Simulation summary

* MoO₂ adsorbed on the Mo(110) surface precovered with 7.1 × 10^14 C atoms/cm², slab area 1.12 × 10⁻¹⁴ cm² per cell: optB88-vdW//rev-vdW-DF2 (remark: the same calculation in rev-vdW-DF2 missed its lab check on clean surfaces; the surface itself rearranges; the layer rearranges into a higher form than its reference, and a lower one may exist; the layer has a lower arrangement that the search missed; the search may have missed a lower arrangement of the layer; may include a further rebuilding of the surface) E_ads (negative if bound) -7.47 eV
* surface-bound WO₂I on silicon-terminated tetragonal WSi₂(112): optB88-vdW//rev-vdW-DF2 (remark: the same calculation in rev-vdW-DF2 missed its lab check) E_ads (negative if bound) -4.96 eV, formation energy relative to W(s), HI(g), H₂O(g) and H₂(g) -3.51 eV
* AlCpI2 adsorbed on Al/Rh-terminated RhAl(110): RPBE//rev-vdW-DF2 (remark: the same calculation in rev-vdW-DF2 missed its lab check; some starts fell apart, so it may be short-lived) E_ads (negative if bound) -0.98 eV, formation energy relative to Al(s), CH₄(g), HI(g) and H₂(g) 3.64 eV
* O₂ on O-terminated TiN(111), with a full O layer occupying the next N layer's sites, intact molecule, surface coverage 1.08 nm^-2: RPBE (remark: not checked against measurements; an idealized termination; at best metastable, as a reacted form is lower in r2SCAN+rVV10; a bond of the surface opens) adsorption energy E_ads (negative = exothermic) -2.00 eV
* adsorbed atomic F on an unpassivated amorphous InGaZnO₄ surface, 0.86 adsorbates per nm²: HSE06-D3//r2SCAN+rVV10 (remark: not checked against measurements; one small patch, and a learned potential made the glass) adsorption energy E_ads (negative = exothermic) -2.43 eV, adsorption energy E_ads, with ½ E(F₂) as the adsorbate reference -1.66 eV
* Me2O adsorbed on hydroxylated α-Al2O3(0001), with 15.3 bridging OH per nm², intact molecule, surface coverage 0.73 nm^-2: rev-vdW-DF2//r2SCAN+rVV10 (remark: not checked against measurements) adsorption energy E_ads (negative = exothermic) -0.50 eV
* Al(NMe2)3 adsorbed on Si(100)-(2×1), with one H on each dimer atom, intact molecule, surface coverage 0.85 nm^-2: HSE06-D3//r2SCAN+rVV10 (remark: not checked against measurements; counts from the monomer, though the vapour can be largely dimers; at best metastable, as a reacted form is lower in r2SCAN+rVV10) adsorption energy E_ads (negative = exothermic) -0.75 eV
* HfCl₄/fluorinated m-ZrO₂(1̄11) (18.0 F nm⁻²), intact molecule, surface coverage 0.75 nm^-2: rev-vdW-DF2//r2SCAN+rVV10 (remark: not checked against measurements; the surface is metastable, as it has a lower form; a bond of the surface opens) adsorption energy E_ads (negative = exothermic) -0.52 eV
* XeF₂ on free-standing graphene, intact molecule, surface coverage 0.77 nm^-2: r2SCAN+rVV10 (remark: not checked against measurements) adsorption energy E_ads (negative = exothermic) -0.27 eV
* aniline adsorbed on bare monoclinic WO3(001), intact molecule, surface coverage 0.92 nm^-2: r2SCAN+rVV10 adsorption energy E_ads (negative = exothermic) -1.57 eV
* Al/Sc-terminated Al₃Sc(111) with adsorbed HCN: r2SCAN+rVV10//rev-vdW-DF2 (remark: the same calculation in rev-vdW-DF2 missed its lab check) E_ads (negative if bound) -1.94 eV, energy of formation from CH₄(g), NH₃(g) and H₂(g) 1.65 eV
* EtSH adsorbed on fluorinated anatase TiO2(101), with 5.2 terminal F and 5.2 bridging F per nm², intact molecule, surface coverage 0.86 nm^-2: r2SCAN+rVV10 (remark: not checked against measurements; the gap nearly closes, so it's sensitive to the cell and method) adsorption energy E_ads (negative = exothermic) -0.36 eV